First-principles data

Task: estimate the r2SCAN+rVV10 result for single Rh atom on free-standing monolayer 1H-MoS2 with one S of the top layer substituted by O (adsorbed from above) (remark: this method missed its lab check).
Answer: height above the sheet's mid-plane 2.63 Å

Task: estimate the r2SCAN meta-GGA result for the O-site N dopant in amorphous InGaZnO (In/Ga/Zn = 10/1/1) (site: O, original coordination: 4 In (2.15, 2.15, 2.21, 2.21 Å)) (remark: a learned potential made the glass; not checked against measurements, and a related check on crystals missed; one site in one model).
Answer: transition level above valence band (+1/-1) 0.19 eV

Q: What does rev-vdW-DF2 give for Si(nPr)(OMe)3 adsorbed on Ru(0001), with a full layer of H in fcc hollows (molecularly adsorbed at 0.63 per nm²) (remark: not checked against measurements)?
A: The adsorption energy (negative if bound) is -0.68 eV.

Q: What does r2SCAN+rVV10 give for the VN/AlN/VN stack in short circuit ((0001)-oriented wurtzite film, N-terminated (111) electrodes) (t_FE = 8 cation layers, VN (rock salt) strained to the FE, abrupt interfaces, single domain) (remark: not checked against measurements)?
A: The lower principal strain of the electrode to fit the film (positive if tensile) is -5.6 % and the higher principal strain of the electrode to fit the film (positive if tensile) is -5.6 %.

Q: What does r2SCAN meta-GGA give for W_Sr in cubic SrTiO3 in Pm-3m (remark: the spin is unsure)?
A: The unpaired electrons (charge +4) is 0.0, the unpaired electrons (charge +3) is 1, the unpaired electrons (charge +2) is 2 and the local moment on the W atom (charge +2, in its PAW sphere) is 1.61 μB.

Q: What does DFT-LDA give for Sc-doped m-HfO2 (P21/c), 6.25 cat% Sc, with 1.56% compensating O vacancies (in-plane lattice fixed to the polar phase's (001) plane at -1% biaxial strain, most stable orientation of this phase, one Hf30Sc2O63 special quasirandom structure) (remark: not checked against measurements)?
A: The mean static permittivity (at fixed strain) is 16.8, the static permittivity normal to the film (at fixed strain, with its long axis along the film's normal and its twofold axis in the film's plane) is 14.4, the mean optical permittivity is 4.97, the lowest principal static permittivity (at fixed strain) is 14.1, the middle principal static permittivity (at fixed strain) is 17.7 and the highest principal static permittivity (at fixed strain) is 18.5.

Task: estimate the r2SCAN+rVV10 result for NF3 on Si(100)-(2×1) bearing an OH–H pair on every dimer in the same-side (non-alternating) arrangement along the row (coverage 0.85 per nm², reacted: split into N (on Si) and 3 × F (on Si), 3 F-N bonds opened) (remark: not checked against measurements; other products may be lower).
Answer: reactive adsorption energy from the gas (negative if exothermic) -10.48 eV

Task: estimate the PBE0-D3(BJ)/SMD//B3LYP-D4 result for the neutral hydrolysis of the Si–O bond of the borosilicate glass model cluster SiF3–OB(OH)2 in water (associative reaction in pure water with 3 more waters included explicitly) (remark: this method missed its lab check).
Answer: Gibbs energy barrier at 25 °C (largest rise from the reactants or any minimum reached first) 31.7 kJ/mol and log10 of the Eyring rate per bond in s⁻¹ (25 °C, in pure water) 7.2

Q: What does optB88-vdW//rev-vdW-DF2 give for the bond-breaking step MoO2Cl2* → MoO2Cl* + Cl* on chlorine-precovered molybdenum (110), 5.3 Cl nm⁻² (supercell area of 1.12 nm²) (remark: the same calculation in rev-vdW-DF2 missed its lab check on clean surfaces' barriers; the layer rearranges into a higher form than its reference, and a lower one may exist)?
A: The energy of the transition state relative to the gas-phase reactant is -3.41 eV and the energy of the transition state less that on the clean surface, both relative to the gas is 1.06 eV.

Q: What does LAK give for WAl4 in Cm (r2SCAN structure, axes c < a < b)?
A: The product ρλ of resistivity and mean free path (constant mean free path, from the conductivity's mean over directions) is 33.9 ×10⁻¹⁶ Ω m².

Q: What does r2SCAN meta-GGA give for monoclinic β-Ga2O3 (C2/m) with 1.67% of the Ga atoms replaced by Sb (6.3×10²⁰ cm⁻³) (periodic array of neutral dopants, site beside 6 O, at the undoped r2SCAN lattice, a competing form, moved to the site beside 4 O, site symmetry 1) (remark: not checked against measurements)?
A: The energy relative to the preferred form with site symmetry m is 0.29 eV, the mean nearest-neighbor distance of Sb is 2.048 Å, the shortest nearest-neighbor distance of Sb is 2.003 Å, the longest nearest-neighbor distance of Sb is 2.123 Å and the displacement of Sb from the lattice site is 0.32 Å.

Task: estimate the r2SCAN meta-GGA result for the Si_Zn–Na_Zn complex in wurtzite ZnO (net charge +1 e).
Answer: Bader charge of O (one atom 1.1 Å from the defect's centre) -1.51 e, Bader charge of O (mean over 2 atoms 2.3 Å from the defect's centre) -1.49 e, Bader charge of O (mean over 2 atoms 2.7 Å from the defect's centre) -1.29 e, Bader charge of Zn (one atom 2.8 Å from the defect's centre) 1.28 e, Bader charge of O (one atom 3.2 Å from the defect's centre) -1.49 e and Bader charge of O (mean over 2 atoms 3.6 Å from the defect's centre) -1.28 e